transition-state theory on r²SCAN+rVV10 with PBEsol's prefactor gives an individual Ni atom on the (100) surface of Pd (remark: this method missed its lab check on barriers; the slab's magnetism may be an artefact) a rate per path of hopping in the easiest direction (25 °C) of 0.0063 s⁻¹, a rate per path of hopping in the easiest direction (100 °C) of 5.9 s⁻¹, a rate per path of hopping in the easiest direction (250 °C) of 14000 s⁻¹ and a rate per path of hopping in the easiest direction (400 °C) of 1.1e+06 s⁻¹.